compound & symmetry & case & theory & remark & result \\
\hline
interstitial H2O (molecular or as 2 OH) in a-In-Ga-Zn-O with In:Ga:Zn = 2:3:1 & - & at a site beside a void where it rests at charge 0 as two hydroxyls, with O bonded to Ga at 1.85 Å, Ga at 2.09 Å, and O bonded to Ga at 1.91 Å, Zn at 2.09 Å, Fermi level at the conduction band minimum, against water vapour & HISS & a learned potential made the glass; not checked against measurements, and a related check on crystals missed; without dispersion; one site in one model & formation energy at charge 0 -0.69 eV \\
wurtzite GaN & P63mc & vacancy of N, net spin 0 μB at charge +3 and 1 μB at charge +2 & DD-r2SCAN & one charge is never the lowest (negative U); such values missed their lab check & relaxation energy in charge state +3, from the equilibrium geometry of charge state +2 0.86 eV; Huang–Rhys S of the final charge state +3 after a vertical transition at the geometry of charge state +2 37; effective vibrational quantum ħΩ at charge +3 along the generalized coordinate Q between charge states +3 and +2 20 meV; relaxation energy in charge state +2, from the equilibrium geometry of charge state +3 0.95 eV; Huang–Rhys S of the final charge state +2 after a vertical transition at the geometry of charge state +3 37; effective vibrational quantum ħΩ at charge +2 along the generalized coordinate Q between charge states +3 and +2 23 meV \\